Computed values

Crystal, Space group, Functional, Remark, Energy relative to the composition-weighted average of GaAl₂PAs₂ and InAl₂PAs₂ in their Immm forms [meV/atom]
Al₄GaInP₂As₄, No. 12, HSE06, doubtful: it includes the strain energy of another functional's geometry, -0.769